First-principles data

Si, N$_{\mathrm{i}}$-O$_{\mathrm{i}}$ complex, charge 0, spin 1/2, about Cs symmetry, nucleus: Si with 1 O at 1.64 Å, 1 N at 1.74 Å and 2 Si at 2.32 to 2.33 Å, 2.94 Å from the atom with the most spin; PBEsol on HSE06 geometries (remark: this charge is never the stable one; the isotropic part lacks core polarization); isotropic hyperfine interaction with the ²⁹Si nucleus -30.6 MHz; ²⁹Si dipolar hyperfine coupling T (A∥ = a$_{iso}$ + 2T) -1.55 MHz